Calculations on the etch step HF(g) → F (on 1 Si) + H (on 1 N), with the surface's N-Si parted (HF splitting its H-F bond, starting over Si and N) on β-Si3N4(10-10) surface without terminating groups (periodic slab with a lateral area of 1.32 nm²) with rev-vdW-DF2//r2SCAN+rVV10 (remark: not checked against measurements; other bonds change too) yield an energy of the same dissociation from the separated reactants to its lowest product found, which may be bonded otherwise than in the equation of -4.45 eV.
Calculations on an ideal, defect-free CsCl-type RhAl lattice (minimal cell that admits no slip, under tension along the (111) plane normal at 0 K, no transverse strain or shear, positive stress means tension) with GGA-PBEsol yield a σ_n at ε = 30% of 30.2 GPa, a σ_n at ε = 33% of 29.9 GPa and a σ_n at ε = 36% of 29.6 GPa.
Calculations on heavily selenium-doped AlN (P63mc, 6.25% of the nitrogen replaced, 3.0×10²¹ dopant atoms/cm³) (periodically doped with neutral impurities, r2SCAN cell parameters from before doping, excluding SOC) with r²SCAN (remark: not checked against measurements; the structure may be peculiar to so small a cell) yield a computed centroid of the majority-spin Se p-derived in-gap level, measured from the valence band maximum of 0.03 eV, a computed lower band edge of the majority-spin Se p defect band within the gap, above E_V of -0.78 eV, a computed E_top of the majority-spin Se p gap level − E_VBM of 0.51 eV, a fractional occupation of the in-gap Se p level in the majority spin channel of 100 % and a Se weight of the majority-spin Se p gap level of 33 %.
With optB86b-vdW on r2SCAN geometries, we obtain for Ir diffusion via vacancies in Ta2N (ditantalum nitride) (space group P-31m) (on the Ta sublattice, in a pair with one Ta vacancy) (remark: not checked against measurements) a solute–vacancy binding enthalpy at 0 K (positive when the pair is bound) of 0.36 eV.
Calculations on the reaction Zn-O + HCl → Zn-Cl + H-O of one molecule with one Zn-O bond in non-crystalline ZnSnO3 (a single bond of length 2.01 Å selected for low TS energy, target Zn bound to 4 O, departing O bound to 2 Sn plus 1 Zn at 98° and 132° from the bond) with r2SCAN+rVV10 (remark: a learned potential made the glass; other bonds change too; the molecule falls apart with no barrier; includes a lasting rearrangement of the glass) yield a zero-point energy correction to the reaction energy (relative to the free gas and the empty glass) of 0.16 eV.
With HSE06 ΔSCF on r2SCAN geometries, we obtain for an In atom (with a share of the trapped electrons; neighbours O at 2.15, 2.17 and 2.31 Å; nearest metal In at 2.99 Å; 1.66 Å from the defect) at an O vacancy with one H 2.5 Å away (charge -1; as H on metal; the missing O was bonded to 3 In; the metals nearest to the vacant site are In at 1.7 Å, In at 2.0 Å, In at 2.5 Å, In at 3.3 Å and In at 4.0 Å) in amorphous In2O3 (a-In2O3) (remark: not checked against measurements; a learned potential made the glass; it may ionize in a larger cell; metals trap two of the electrons, and in HSE06 such forms are almost never as stable as charge +1; without the cell's charged background, about 0.2 eV higher per unit of positive charge) an E_B(In 3d) − ⟨E_B(In 3d, defect-free film)⟩ of -0.36 eV.
With r2SCAN molecular dynamics, we obtain for the recoil ejection of HfCl from the surface of Cl-modified a-HfO2 (O → 2 Cl, 2.5 per nm²), initially bare (Hf at z_top − 3.63 Å (z_top = highest atom), HfCl kicked as one unit along the outward normal with its shared ligands, bonded to the surface via 3 Hf-O, 3 Hf-Cl and 1 Cl-Hf, A = 1.19 nm², T = 0 K, 19.79 eV recoil, single trajectory, fragment = kicked atoms + ligands that went with them − any that came off) (remark: may be off, as the trajectory didn't conserve energy well; a learned potential made the glass) an out-of-plane kinetic energy of the departing fragment at 130.42 fs of 3.21 eV, an out-of-plane kinetic energy of the departing fragment at 163.42 fs of 1.91 eV, an out-of-plane kinetic energy of the departing fragment at 211.41 fs of 1.06 eV, an out-of-plane kinetic energy of the departing fragment at 256.41 fs of 1.22 eV, an out-of-plane kinetic energy of the departing fragment at 315.03 fs of 0.95 eV and an out-of-plane kinetic energy of the departing fragment at 361.02 fs of 1.37 eV.
Calculations on an N vacancy with added F near the interface of SiO2 on the polar faces of GaN (5.9 Å into the GaN from interface 2, the N face, (000-1), of GaN against SiO2) with r²SCAN (remark: one site in one model; a metastable level in HSE06; the same calculation in HSE06 missed its lab check) yield a defect transition level (+2/+1) above E_V of GaN of 2.33 eV and a defect transition level (+1/0) above E_V of GaN of 1.88 eV.
With HSE, we obtain for Ti_i in Al7BN8 (space group Cm) (ordered structure, atoms exchanged with the bulk elements) (remark: a lower state may be missing; a hybrid suits this metal reservoir poorly; not checked against measurements) a formation energy (charge +4, Fermi level at VBM) of -6.55 eV, a formation energy (charge 0, Fermi level at VBM) of 2.52 eV and a formation energy (charge -2, Fermi level at VBM) of 9.77 eV.
With transition-state theory on r2SCAN+rVV10, we obtain for the reaction SiH2Cl2(g) + H* → SiH2Cl* + HCl(g) (exchange with a surface group; the two bonds swap partners) at a surface Si atom on H-terminated 3C-SiC(001)-(2×1) (1.52 nm² slab cell) (remark: not checked against measurements) a log rate (base 10, s⁻¹ per free site) with the gas at 1 Torr as the initial state, at 1100 °C of -6.1, a log rate (base 10, s⁻¹ per free site) with the gas at 1 Torr as the initial state, at 1350 °C of -4.7 and a log rate (base 10, s⁻¹ per free site) with the gas at 1 Torr as the initial state, at 1600 °C of -3.6.
Calculations on an intermediate in the gas-phase formation of Sc(C2H5)Br2 and Al(C2H5)2Br from ScBr3 and Al(C2H5)3 via ligand exchange (singlet state, old and new bonds both present) with ωB97X-D3(BJ) yield an Al–Br distance (bond formed in the reaction) of 2.49 Å and a Mayer bond order (MBO) of the Al–Br bond created during the reaction of 0.48.
Calculations on a Ga atom (bonded to 4 As at 2.44 to 2.49 Å; 2.5 Å from the defect's centre; 6.3 Å into the Al0.25Ga0.75As from the interface) at interstitial H (charge -1; 4.8 Å into the Al0.25Ga0.75As from the interface) in a stack of pseudomorphic Al0.25Ga0.75As on GaAs(001) with PBEsol ΔSCF on HSE06 geometries (remark: atoms' shifts narrowly missed their lab check; one small model of the interface; the alloy is an ordered stand-in; includes this model's interface dipole) yield a shift in the gallium 2p core-electron binding energy from its mean inside the pristine GaAs of -0.27 eV, a Ga 2p initial-state shift with respect to the average binding energy in the interior of the GaAs without the defect of -0.33 eV and a final-state contribution to the Ga 2p binding-energy shift relative to the mean line inside defect-free GaAs of 0.06 eV.
Calculations on the Ir(hfac)(CO)2/H2 thermal ALD process for Ir on Ir(100) (doses: 10 Pa for 2 s then 100 Pa for 10 s, with 5 s purges, hfac: hexafluoroacetylacetonate) with a mean-field microkinetic model on optB88-vdW//rev-vdW-DF2 (worse than guessing on published processes) (remark: this model missed its lab check; the model has no sink for the precursor's carbon, so any that stays limits growth; no growth of Ir; that may be false, as this functional puts deposition too far uphill) yield a net GPC (Ir, 200 °C) of 0.094 atoms/nm².
Calculations on Mn diffusion along the Σ7 (321)[-111] symmetric tilt grain boundary in fcc Cu with GGA-PBEsol (remark: the same calculation in r2SCAN missed its lab check) yield an E_m of the substitutional Mn–Cu vacancy pair along [-111] of 1.05 eV, an E_m of the substitutional Mn–Cu vacancy pair along [1-45] of 1.05 eV, a Mn interstitial(cy) migration barrier along [-111] of 1.18 eV and a Mn interstitial(cy) migration barrier along [1-45] of 1.18 eV.
With r2SCAN on HSE06 geometries, we obtain for Cr on Ga's site in zinc-blende GaAs (space group F-43m) (charge -1, spin 2, about Cs symmetry, nucleus: Ga with 4 As at 2.44 to 2.47 Å, 3.99 Å from the atom with the most spin, mean of 4 alike) (remark: the isotropic part lacks core polarization; in a test radical the isotropic part was over 25% off the all-electron value) a ⁶⁹Ga isotropic hyperfine coupling of 29.5 MHz and a ⁶⁹Ga anisotropic hyperfine parameter b (A∥ = a + 2b) of 0.57 MHz.
Calculations on Sb_N in ZrN (zirconium mononitride) (space group Fm-3m) (Δμ_i ≤ 0 and vacancy E_f ≥ 0 as the only bounds on the rich limits, no limits from other compounds) with r²SCAN (remark: not checked against measurements) yield a heat of solution of bulk antimony at the Zr-rich limit of 6.07 eV and a heat of solution of bulk antimony at the N-rich limit of 8.29 eV.
With rev-vdW-DF2, we obtain for an ordered monolayer of the alcohol C8H18O (R-OH → RO* + H*, R = octyl, H* on a surface anion) on bare tetragonal SrTiO3(001), SrO-ended (remark: not checked against measurements; a small difference, which magnifies errors) a reaction energy ΔE_r per molecule inserted into the monolayer (from 3.30 to 4.95 molecules/nm², negative if downhill) of -1.7 eV.
Calculations on the band of the symmetric Mo-Si stretch of SiH bonded to four Mo (one mode per cell) at the reacting site after the step SiH3* → SiH2* + H* (earlier: SiH4 dissociates at its bond to H) on Mo(110) with no preadsorbed species (lateral cell size 1.1 nm²) with rev-vdW-DF2 (remark: not checked against measurements; the product may have lower forms) yield an IR intensity per cell with the field normal to the surface of 1.4 km/mol.
Calculations on Zn diffusion via vacancies in AuAl2 (purple gold) (space group Fm-3m) (on the Al sublattice, in a pair with one Al vacancy) with RPBE on r2SCAN geometries (remark: not checked against measurements) yield a solute–vacancy binding enthalpy at 0 K (positive when the pair is bound) of 0.03 eV.
With DD-r2SCAN, we obtain for the (Al_Zn + V_Zn) complex in InGaZnO4 (IGZO) (space group P2/m) (cation-ordered structure, total magnetic moment 1 μB for q = 0 and 0 μB for q = -1) (remark: one charge is never the lowest (negative U); such values missed their lab check) a vertical optical emission energy, conduction band to defect, charge 0 before capture of 1.02 eV, an E_abs for electron photoemission to the conduction band from q = -1 (vertical) of 3.67 eV, a vertical transition energy for radiative hole capture, initial charge state -1 of 0.41 eV and a vertical photoionisation energy for hole release from charge state 0 of 3.06 eV.
Calculations on P_i in alpha-quartz silicon dioxide (space group P3_221) with r2SCAN with HSE06 band edges (remark: a lower state may be missing) yield an E_ZPL (electron capture, initial charge +1) of 4.57 eV, a reorganisation energy λ for electron capture by a centre of charge +1 of 3.07 eV, an average phonon energy ⟨ħω⟩ for electron trapping at a defect of charge +1 of 58 meV, a classical barrier height E_b for radiationless electron capture at defect charge +1 of 0.18 eV and a 300 K emission peak width (FWHM) for capture of a CBM electron by the +1 charge state of 1.11 eV.
With ωB97X-D3(BJ), we obtain for gaseous Ru(PF3)5⁺ (doublet, cation of: pentakis(trifluorophosphine)ruthenium) a q_Hirshfeld(Ru) of 0.00 e, a least positive Hirshfeld charge on one trifluorophosphine ligand of 0.16 e, a most positive Hirshfeld charge on one trifluorophosphine ligand of 0.21 e, a Hirshfeld spin on Ru of 0.60, a lowest Hirshfeld spin population on one trifluorophosphine ligand of 0.07 and a highest Hirshfeld spin population on one trifluorophosphine ligand of 0.09.
Calculations on the recoil ejection of F from the surface of initially bare Al(111), then modified (added F: 1.2 per nm²) (kick along the outward normal to the F atom, which has 1 F-Al bond to the surface and is outermost, 0.83 nm² cell at 0 K) with RPBE on r2SCAN geometries (remark: the same calculation in r2SCAN missed its lab check on differences between elements' cohesive energies) yield an energy cost of removing a neutral fluorine atom with all atomic positions fixed of 5.02 eV.
Calculations on a Pb adatom on Rh(111) with r2SCAN+rVV10 (remark: this method missed its lab check on metal adatoms; the slab's magnetism may be an artefact) yield an E_b of the adatom relative to the free atom (negative = bound) of -4.533 eV.